* Zr₄V₂W₃Re₃ (No. 166), (01-18) surface: DFT-r2SCAN surface energy σ 3.0 J m-2
* orthorhombic MnP (No. 62): DFT-r2SCAN total magnetic moment per atom 0.0 Bohr magnetons per atom [measured: saturation moment per atom = 0.65 μB (saturation moment per Mn atom)]
* Sm₂HfN₃ (No. 70): DFT-r2SCAN modulus of rigidity 135 GPa, Young's modulus of elasticity 327 GPa
* Ag15CuTa15NbO48 (P1): r²SCAN, averaged at 300 K, over all directions (remark: or more) direction-averaged hole mass 50.00 mₑ
* LiNb₈O₁₀ (No. 25): DFT-r2SCAN formation energy from the elements -2.3 eV atom⁻¹
* Ti3WCo2O (Fd-3m), (111) surface: DFT-r2SCAN surface energy σ 2.5 J m-2
* CaMgSe2 (R-3m): r²SCAN+rVV10 formation energy from the elements -1.9 eV atom⁻¹
* NiCu₄₇Ge₆ (No. 6): DFT-PBEsol formation energy from the elements 0.0 eV atom⁻¹
* LiZr₂O₃ (No. 193): DFT-r2SCAN formation energy from the elements -2.9 eV atom⁻¹
* Pt₃InSn₅ (No. 12), (10-1) surface: DFT-r2SCAN surface energy σ 0.7 J m-2
* Sr₈Zn₄Ta₃SbO₂₀F₄ (No. 2), (101) surface: r²SCAN+rVV10 surface energy σ 1.3 J m-2
* NiCu2ZnSb2 (I212121): r²SCAN+rVV10 cell volume per atom 17 Å³/atom